Computed values

| formula | space group | functional | result |
|---|---|---|---|
| BeHgZnS3 | Imm2 | HSE12s | calculated E_g 2.42 eV |
| NbTiSb | P4/nmm | PET-MAD-S 1.6 (machine-learned potential) | atomic volume 18.8 A^3/atom |